DFT results

amorphous InGaZnO4 of low density (5.24 g/cm³), O atom (of a hydroxyl; neighbours Ga at 1.89 Å (which has 4 O), Zn at 2.02 Å (4 O); H at 0.973 Å; 0.97 Å from the defect) at interstitial H (charge +1; as a hydroxyl; nearest metals Ga at 2.4 Å, Zn at 2.5 Å, Ga at 2.7 Å, Ga at 3.4 Å and Zn at 3.5 Å) by r2SCAN with half a core hole (remark: such values missed their lab check; a learned potential made the glass) => change in oxygen K-edge X-ray absorption onset energy from that of the same atom without the defect 1.72 eV, defect-induced shift of the same atom's O K-edge absorption centroid 0.87 eV
In-Ga-Zn oxide (amorphous, 4:1:1 metal atomic ratio), O atom (neighbours In at 2.03 Å (which has 4 O), In at 2.14 Å (4 O), In at 2.17 Å (6 O); 2.0 Å from the defect) at an O vacancy (charge +2; the missing O was bonded to 4 In; nearest metals In at 2.2 Å, In at 2.2 Å, In at 2.7 Å, In at 3.4 Å and In at 3.7 Å) by LAK with a full core hole on r2SCAN geometries (remark: such values missed their lab check; a learned potential made the glass; includes a lasting rearrangement of the glass) => change in oxygen K-edge X-ray absorption onset energy from that of the same atom without the defect 0.03 eV, defect-induced shift of the same atom's O K-edge absorption centroid -0.29 eV
amorphous In-Ga-Zn oxide (In:Ga:Zn = 1:3:6), O atom (neighbours Zn at 1.97 Å (which has 4 O), Zn at 2.00 Å (4 O), In at 2.03 Å (5 O); 2.81 Å from the defect) at an O vacancy (charge 0; the missing O was bonded to 1 In, 2 Ga and 1 Zn; nearest metals Ga at 1.6 Å, Ga at 1.7 Å, Zn at 1.8 Å, In at 2.8 Å and Ga at 3.2 Å) by r2SCAN with a full core hole (remark: such values missed their lab check; a learned potential made the glass) => change in oxygen K-edge X-ray absorption onset energy from that of the same atom without the defect -0.40 eV, defect-induced shift of the same atom's O K-edge absorption centroid -0.24 eV
In-Ga-Zn oxide (amorphous, 1:2:1 metal atomic ratio), O atom (neighbours Ga at 1.86 Å (which has 3 O), Ga at 1.89 Å (5 O), Zn at 1.93 Å (4 O); 2.48 Å from the defect) at an O vacancy (charge 0; the missing O was bonded to 2 Ga and 1 Zn; nearest metals Ga at 1.5 Å, Ga at 1.6 Å, Zn at 2.1 Å, Zn at 3.4 Å and Ga at 3.5 Å) by r2SCAN with a full core hole (remark: such values missed their lab check; a learned potential made the glass) => change in oxygen K-edge X-ray absorption onset energy from that of the same atom without the defect -0.29 eV, defect-induced shift of the same atom's O K-edge absorption centroid -0.02 eV
a-In-Ga-O (cation ratio In:Ga = 3:1), O atom (neighbours Ga at 1.86 Å (which has 4 O), In at 2.09 Å (6 O), In at 2.15 Å (6 O); 3.41 Å from the defect) at an O vacancy (charge +2; the missing O was bonded to 3 In and 1 Ga; nearest metals In at 2.4 Å, In at 2.4 Å, In at 2.7 Å, Ga at 3.0 Å and Ga at 3.5 Å) by r2SCAN with a full core hole (remark: such values missed their lab check; a learned potential made the glass; includes a lasting rearrangement of the glass) => change in oxygen K-edge X-ray absorption onset energy from that of the same atom without the defect -0.35 eV, defect-induced shift of the same atom's O K-edge absorption centroid 0.24 eV